formula & space group & case & theory & remark & energy per atom referenced to the P3m1-ordered phase with 0% unlike pairs [meV atom⁻¹] \\
\hline
TiSnSe$_{4}$ & P3m1 & P3m1 site ordering, fraction of unlike pairs = 50% & HSE06 & doubtful: it includes the strain energy of another functional's geometry & 30.17 \\